Simulation summary

At the MACE-MPA-0 (machine-learned potential) level, ZrTiMoSi$_6$ (space group P2) shows a G$_H$ of 114.5 GPa, a Young's modulus (Voigt–Reuss–Hill average) of 285.7 GPa, a polycrystalline Poisson's ratio ν (Hill average) of 0.247, a longitudinal sound speed in the polycrystalline material of 8.194 km s⁻¹, an aggregate shear-wave velocity V$_S$ of 4.747 km s⁻¹ and a Debye temperature Θ$_D$ from the average sound velocity of 641.0 K.